Simulation summary

oxidation of the In–P bond in the InP cluster model In(OH)2(H2O)-PH2 by Br2 in aqueous solution, 1 M etchant, +3 explicit H2O, multi-step oxidation by ωB97M-V/SMD//B3LYP-D4 (remark: this method missed its lab check; no saddle was found, so a constrained structure stands in for it; includes the metal's uptake of water; the metal may hold too few waters) => electronic energy of the first transition state relative to the separated reactants (P-Br forms and Br-Br breaks) -62.1 kJ/mol, TS2 electronic energy referenced to the free reactants (P-Br bond-forming step) -248.4 kJ mol⁻¹